First-principles data

compound  theory  remark  valence offset (film less substrate) [eV]  conduction offset (film less substrate) [eV]  experiment
SiGe(110) [F-43m]/ZnSiAs<sub>2</sub>(110) [I-42d]  r²SCAN+rVV10 with HSE06 band edges  -  0.540  -0.146  -
BiAlO<sub>3</sub>(11-20) [R3c]/Na<sub>3</sub>OCl(110) [Pm-3m]  r²SCAN+rVV10 with HSE06 band edges  -  -0.761  -0.742  -
ZnS(100) [F-43m]/SiO<sub>2</sub>(001) [P4<sub>1</sub>2<sub>1</sub>2]  r²SCAN+rVV10 with HSE06 band edges  -  1.92  -2.24  the interface of SiO2 with ZnS: valence band offset = 2.8 eV (ZnS's edge is the higher, (111) face)
F-43m DyNiSb(110) on F-43m GaAs(110)  r²SCAN+rVV10 with HSE06 band edges  4f levels left out  0.245  -0.629  -
NdScO<sub>3</sub>(001) [Pnma]/BaTiO<sub>3</sub>(010) [Amm2]  r²SCAN+rVV10 with HSE06 band edges  4f levels left out  0.305  2.91  -
C2/c Nb2O5(111) on C2/c YNbO4(010)  r²SCAN+rVV10 with HSE06 band edges  -  0.771  -0.306  -
SrHBr(001) [P4/nmm]/Al<sub>4</sub>C<sub>3</sub>(0001) [R-3m]  r²SCAN+rVV10 with HSE06 band edges  -  -2.42  0.213  -
Ag<sub>3</sub>PS<sub>4</sub>(010) [Pmn2<sub>1</sub>]/ZrO<sub>2</sub>(101) [P4<sub>2</sub>/nmc]  r²SCAN+rVV10 with HSE06 band edges  -  2.31  -1.08  -
KErTe<sub>2</sub>(10-14) [R-3m]/CuInS<sub>2</sub>(101) [I-42d]  r²SCAN+rVV10 with HSE06 band edges  4f levels left out  0.159  0.617  -
BaGeF<sub>6</sub>(10-10) [R-3m]/HfZrO<sub>4</sub>(001) [P2<sub>1</sub>] [ferroelectric hafnia (100)]  r²SCAN+rVV10 with HSE06 band edges  -  -2.71  0.130  -
C2/c Bi2Se3O10(100) on P-421m BaS3(100)  r²SCAN+rVV10 with HSE06 band edges  -  -2.33  -0.0914  -
AlInP<sub>2</sub>(100) [P-4m2] [zincblende (110)]/BN(0001) [P6<sub>3</sub>/mmc]  r²SCAN+rVV10 with HSE06 band edges  -  1.22  -2.11  -